r²SCAN+U gives CoTa3(PO4)6 (space group P1, no. 1) a Co-site μ_spin magnitude (incl. SOC) of 3.14 μ_B and a total spin magnetization with SOC of 4.00 μB per formula unit.

r²SCAN gives Zr2TaAl2 (space group P4/mbm, no. 127) a Ta-site μ_spin magnitude (incl. SOC) of 0.45 μ_B.

r²SCAN+U gives Rb3Y3PuO8 (space group R-3m) a Pu-site μ_spin magnitude (incl. SOC) of 3.38 μ_B and a total spin magnetization with SOC of 3.85 μB per formula unit.

r²SCAN predicts that MgIrO4 (space group P21/c, no. 14) has an Ir-site μ_spin magnitude (incl. SOC) of 0.66 μ_B.

r²SCAN+rVV10 gives Rb2Ce2NpS6 (space group C2/m) a Ce-site μ_spin magnitude (incl. SOC) of 0.93 μ_B, a Np-site μ_spin magnitude (incl. SOC) of 2.85 μ_B and a total spin magnetization with SOC of 4.85 μB per formula unit.

r²SCAN+U+rVV10 gives RbWBr6 (space group C2/c, no. 15) a W-site μ_spin magnitude (incl. SOC) of 0.75 μ_B and a total spin magnetization with SOC of 0.97 μB per formula unit.

r²SCAN+rVV10 predicts that CrTiTe4 (space group C2/m, no. 12) has a Cr-site μ_spin magnitude (incl. SOC) of 2.98 μ_B and a total spin magnetization with SOC of 2.71 μB per formula unit.

r²SCAN+rVV10 predicts that Na3Bi3PaSe8 (space group R-3m) has a Pa-site μ_spin magnitude (incl. SOC) of 0.76 μ_B.